Computed values

| Crystal | Space group | Functional | Volume [Å³/atom] |
|---|---|---|---|
| In2PbBr2I2 | C2/m, monoclinic | r2SCANh | 39 |
| La2Ga2Te3Se | Pm | DFT (PBEsol) | 27 |